Computed values

detailed balance with unit sticking on rev-vdW-DF2 run on C(CH2CH3)CH2CH2CHCHCH ring adsorbed on Mo(321) (remark: this method missed its lab check on binding energies) finished: log10 of the rate constant for desorption in s⁻¹ at 200 °C = -13.2, log10 of the rate constant for desorption in s⁻¹ at 300 °C = -7.6, log10 of the rate constant for desorption in s⁻¹ at 400 °C = -3.7